Computed values

Compound; Space group; System; Method; Energy of formation [eV/atom]
Ba3Al2Si3; Cmcm, no. 63; -; vdW-DF3-opt2; -0.42
Na2Pt3Pb5; Cmc21; -; r2SCAN meta-GGA; -0.31
K2Ge2TaNbO10; P-1; -; r2SCAN meta-GGA; -2.45
CsHgScTe3; Cmcm, no. 63; -; r2SCAN meta-GGA; -1.05
Ti2TlC; R-3m; -; r2SCAN meta-GGA; -0.66
ScIrSe3; P21/c, no. 14; non-spin-polarized; r2SCAN+rVV10; -1.01
La2Ni2I; P-6m2, no. 187; -; r2SCAN meta-GGA; -0.78
Ga3BN4; Cm, no. 8; -; HSE06 hybrid DFT; -0.47
LaMo2Si2C; P4/mmm, no. 123; -; r2SCAN meta-GGA; -0.51
TiGeTe; P4/nmm; -; r2SCAN meta-GGA; -0.62
Ta2Ru4CdSn; I41/amd, no. 141; -; r2SCAN+rVV10; -0.36
Ti2NbTe6; P-31m, no. 162; -; r2SCAN+rVV10; -0.71